DFT (PBEsol) predicts that Sc₃Hf₉Al₂₂Ga₂ (P1) (intermediate pair) has a mean density of states in a window of roughly ±0.4 eV centred on EF of 0.367 states/eV per atom.
DFT (PBEsol) predicts that Ca4Au2Ge (R-3m) (remark: without LO-TO splitting) has a top zone-centre optical mode of 203 1/cm.
HSE06 hybrid DFT gives Cd₃S₂Se (Fdd2) a calculated widest band gap in the vicinity of the Fermi level of 1.867 eV and a calculated energy gap between occupied and unoccupied states of 1.867 eV.
r2SCAN meta-GGA predicts that BeZn₃Te₄(1 0 0) (I4̄2m) (film 6.0 angstroms in thickness) has an electron affinity (EA) of 4.51 eV.
r2SCAN+rVV10 gives SrCaMgPAs (Cmc2₁) a calculated widest band gap in the vicinity of the Fermi level of 1.475 eV and a calculated energy gap between occupied and unoccupied states of 1.475 eV.
HSE06 hybrid DFT gives WMo₂O₆(0 0 1) (P4₂/mnm) (film 4.0 angstroms in thickness) (remark: doubtful: it includes the strain energy of another functional's geometry) a surface formation energy of 1.51 J/m^2.
r2SCAN meta-GGA gives I incorporated on the Te sublattice (next to 4 Hg) in CdHgSeTe (P4̄m2) (1 in every 8 substituted) a lattice constant a of 4.529 Å, a c-axis lattice parameter of 12.80 Å, an average distance from the dopant site to its 4 nearest neighbors of 3.147 Å and a volume change per atom of 1.857 %.
r2SCAN meta-GGA gives a neutral S vacancy defect (next to 5 Cd and 1 Sn) in Cd₃SnS₄ (P4/mmm) (32-site supercell) an average nearest-neighbor outward relaxation at the defect site of -0.074 Å and a maximum displacement of a host atom from its unrelaxed position of 0.663 Å.
r2SCAN meta-GGA gives HfZrTi₂As₂ (Cmcm) a mean density of states in a window of roughly ±0.4 eV centred on EF of 0.535 states/eV per atom, an isotropic shear modulus μ (Hill approximation) of 77.19 GPa, an E_VRH of 197.3 GPa, a polycrystalline Poisson's ratio ν (Hill average) of 0.278, a vL (polycrystal) of 5.545 km/s and a vt (polycrystal) of 3.075 km/s.
r2SCAN+rVV10 predicts that La₂CoGe₂ (C2/m) has a mean density of states in a window of roughly ±0.4 eV centred on EF of 0.750 states/eV per atom.
r2SCAN meta-GGA gives BaSrSi (Pnma) an isotropic shear modulus μ (Hill approximation) of 16.81 GPa, an E_VRH of 42.33 GPa, a polycrystalline Poisson's ratio ν (Hill average) of 0.259, a vL (polycrystal) of 3.654 km/s, a vt (polycrystal) of 2.083 km/s and a ΘD (elastic) of 208.4 K.
r2SCAN+SOC gives MgCd₄Te₅(112̄0) (R3m) (film 9.2 angstroms in thickness) (remark: doubtful: it includes the strain energy of another functional's geometry) a surface formation energy of 0.28 J/m^2.
TM predicts that a neutral Fe vacancy defect (site 1 of 4) in Fe₁₅Si (Pm3̄m) (in the iron-rich limit, using a cell of 32 atoms) (remark: doubtful: it includes the strain energy of another functional's geometry) has a formation energy E_f of 2.35 eV.
HSE06 hybrid DFT gives Hf₂Rh₂Au(1 0 0) (P4/mbm) (film 3.7 angstroms in thickness) a calculated VBM–CBM gap of 0.00 eV.
DFT (PBEsol) predicts that the (101) surface of TiAu2 (I4/mmm) (15.8 Å film) has a workfunction of 5.07 eV.
r2SCAN+rVV10 predicts that a neutral As vacancy defect in Nb₄NiAs (P4/mcc) (pure-element reservoirs, 24-atom supercell) has a formation energy E_f of 2.14 eV.
HSE06 hybrid DFT predicts that orthorhombic RuB₂(1 0 0) (film 18.5 angstroms in thickness) has a mean density of states in a window of roughly ±0.2 eV centred on EF of 0.140 states/eV per atom.
MGGAC predicts that a (110) slab of Ba₂MgAu (~8 Å thick, indexed on the ordered crystal's axes, outermost Au replaced by Ni) has a mean density of states in a window of roughly ±0.2 eV centred on EF of 0.958 states/eV per atom.
In experiments on bulk Au2Al (phase not stated), the band gap is 0 eV (metallic, no gap). HSE03 predicts that Au₂Al(1 1 0) (Fm3̄m) (film 4.2 angstroms in thickness) has a calculated VBM–CBM gap of 0.00 eV.
PBEsol+DMFT gives TiW₂AgAl₅(0 1 0) (Fmm2) (film 6.7 angstroms in thickness) a largest long-lived d-shell local moment in the paramagnetic state of 0.086 μB, a maximum instantaneous local moment of a d shell of 1.598 μB and a quasiparticle mass enhancement factor m*/mb of 1.021.
DFT-LDA predicts that a neutral Al-on-Cu antisite defect in Ti₄CuAl (P4/mmm) (pure-element reservoirs, 24-atom supercell) (remark: doubtful: it includes the strain energy of another functional's geometry) has a formation energy E_f of -0.42 eV.
r2SCAN meta-GGA gives a neutral Y vacancy defect (site 1 of 2) in Y₃Sc₂AlN₆ (C2/m) (pure-element reservoirs, 36-atom supercell) a formation energy E_f of 8.26 eV.
HSE06 hybrid DFT gives RhCoZnSn(1 1 0) (F4̄3m) (film 6.4 angstroms in thickness) (remark: doubtful) a magnetic moment of 0.45 μB/atom.
WC gives Cd₄HgTe₅(0 1 0) (Cm) (film 9.2 angstroms in thickness) an electron affinity (EA) of 3.87 eV.
HSE06 hybrid DFT gives Zr₂Ti₂C₃(0 1 0) (C2/m) (film 8.1 angstroms in thickness) a calculated VBM–CBM gap of 0.00 eV.
HSE06 hybrid DFT gives a neutral Sb vacancy (site 4 of 4) in GaAl3Sb4 (Cc) (32-atom cell) a calculated widest band gap in the vicinity of the Fermi level of 0.259 eV and a calculated energy gap between occupied and unoccupied states of 0.000 eV.
r2SCAN meta-GGA gives Sc₂In₂S (R3̄m) an E_f of -1.05 eV/atom.
HSE06 hybrid DFT predicts that the (110) surface of CdZnS2 (Pmn21) (6.8 Å film) has an E_vac − E_VBM of 6.61 eV.
DFT-LDA gives CoNiCu₄(0 1 0) (Cm) (film 4.9 angstroms in thickness) (remark: doubtful: it includes the strain energy of another functional's geometry) a surface formation energy of 2.76 J/m^2.
HSE06 hybrid DFT predicts that a neutral Ta vacancy defect (site 1 of 2) in ZrTa₃C₄ (I4/mmm) (40-site supercell) has a mean density of states in a window of roughly ±0.4 eV centred on EF of 0.206 states/eV per atom.
r2SCAN meta-GGA predicts that Ga incorporated on the Si sublattice in BaCo₂Si₂ (I4/mmm) (1 in every 10 substituted) has a lattice constant a of 3.929 Å, a c-axis lattice parameter of 12.17 Å, an average distance from the dopant site to its 4 nearest neighbors of 2.336 Å and a volume change per atom of 0.516 %.
WC predicts that Fe7Ni (P4/mmm) has a magnetic moment of 2.12 μB/atom.